- CHC* dissociation into CH* and C* on Mo(321): rev-vdW-DF2 d$_{TS}$(C–C) of the breaking bond 2.03 Å, rigid-slab imaginary frequency at the first-order saddle point, given as a positive number 384 cm^-1, net adsorbate charge at the transition state from Bader analysis -1.75 e, ZPE correction to the forward barrier -0.06 eV
- CCHCHC(C)CHC(a) → CCHCHCC(a) + CHC(a) on the rhodium (211) surface: rev-vdW-DF2 d$_{TS}$(C–C) of the breaking bond 2.04 Å, rigid-slab imaginary frequency at the first-order saddle point, given as a positive number 488 cm^-1, net adsorbate charge at the transition state from Bader analysis -1.14 e, ZPE correction to the forward barrier -0.11 eV
- CHC(O)CHCCHC(a) → CCHCCHCO(a) + CH(a) on the ruthenium (0001) surface: rev-vdW-DF2 d$_{TS}$(C–C) of the breaking bond 1.84 Å, rigid-slab imaginary frequency at the first-order saddle point, given as a positive number 337 cm^-1, net adsorbate charge at the transition state from Bader analysis -1.43 e, ZPE correction to the forward barrier -0.08 eV
- the reaction CH2CO* → CH2* + CO* on Ir(211): rev-vdW-DF2 (remark: the saddle is mainly another motion than the bond's breaking) d$_{TS}$(C–C) of the breaking bond 1.54 Å, rigid-slab imaginary frequency at the first-order saddle point, given as a positive number 58 cm^-1, net adsorbate charge at the transition state from Bader analysis -0.21 e, ZPE correction to the forward barrier -0.02 eV